According to HSE12, the (110) cubic Cs₂AgRhF₆ surface (space group Fm3̄m) (12.4 Å thick film) has an electron affinity of 3.15 eV.
At the PBEsol+D3(BJ) level, a (010) slab of Ga₃PAs₂ (~10 Å slab cut parallel to {10-10} of the hexagonal parent structure, with Sb occupying the outermost As sites) shows an electron affinity of 3.78 eV.
At the BEEF-vdW level, the (101) tetragonal SrGaAlSe₄ surface (space group P4/nbm) (9.6 Å thick film) shows an electron affinity of 3.97 eV.
According to rSCAN, the (100) monoclinic Al₅P₃As₂ surface (space group C2) (17.6 Å thick film) has an electron affinity of 4.67 eV.
At the HSEsol level, a two-dimensional (2D) nanosheet of HfSnPtSe₆ shows an electron affinity of 4.74 eV.
At the HSE06 hybrid DFT level, the (100) surface of Ca2CdBi2 (space group Cmc21) (9.5 Å film) shows an electron affinity of 3.50 eV.
At the GGA-PBEsol level, the (112̄0) wurtzite CdO surface (space group P6₃mc) (9.1 Å thick film) shows an electron affinity of 5.35 eV.
According to rSCAN, the (010) rhombohedral Pb₅S₃Te₂ surface (space group R3̄m) (8.7 Å thick film) has an electron affinity of 3.46 eV.
According to r2SCAN meta-GGA, a (110) slab of Al₂PAs (~8 Å thick, outermost As replaced by N) has an electron affinity of 3.80 eV.
At the r2SCAN meta-GGA level, the (112̄0) trigonal AgAlSe₂ surface (space group P3m1) (5.6 Å thick film) shows an electron affinity of 3.84 eV.
At the DFT-LDA level, a two-dimensional (2D) nanosheet of HfZr₂S₃Se₃ shows an electron affinity of 5.39 eV.
At the HISS level, the (100) surface of PbCdZn2Se4 (space group I-4) (15.3 Å film) shows an electron affinity of 3.43 eV.
According to r2SCAN meta-GGA, the (112̄0) rhombohedral K₂Na₂HgAs₂ surface (space group R3̄m) (8.0 Å thick film) has an electron affinity of 2.43 eV.
According to r2SCAN+D3(BJ), a sheet of TiS2 (space group R3m) (2 layers) (remark: doubtful) has an electron affinity of 6.04 eV.
According to r2SCAN meta-GGA, the (112̄0) rhombohedral InGa₃N₂As₂ surface (space group R3m) (5.4 Å thick film) has an electron affinity of 4.49 eV.
According to BEEF-vdW, the (100) tetragonal BaAl₂S₄ surface (space group I422) (11.5 Å thick film) has an electron affinity of 3.21 eV.
According to GGA-PBEsol, a (100) slab of Ba₂CdB₂O₆ (~8 Å thick, outermost Ba replaced by Sr) has an electron affinity of 2.15 eV.
At the GAM level, the (010) monoclinic Rb₂P₂MnS₆ surface (space group P2₁/c) (12.2 Å thick film) shows an electron affinity of 2.45 eV.
According to vdW-DF2, the (010) orthorhombic CdZn₂Te₃ surface (space group Imm2) (13.2 Å thick film) has an electron affinity of 4.33 eV.
At the HISS level, the (110) cubic RbK₂P surface (space group Fm3̄m) (14.0 Å thick film) shows an electron affinity of 1.78 eV.
At the HSE06 hybrid DFT level, the (11-20) surface of In3Al2Sb5 (space group R3m) (6.8 Å film) shows an electron affinity of 4.43 eV.
According to DFT-LDA, a two-dimensional (2D) nanosheet of monoclinic Bi₂Sb₂Se₃Te₃ (space group P2/m) (1L) has an electron affinity of 5.19 eV.
At the DFT-LDA level, a two-dimensional (2D) nanosheet of orthorhombic MoO₂Cl₂ (space group Pmc2₁) (1L) shows an electron affinity of 6.05 eV.
According to HSE12s, the (010) orthorhombic BeZnS₂ surface (space group Pmn2₁) (7.2 Å thick film) has an electron affinity of 2.55 eV.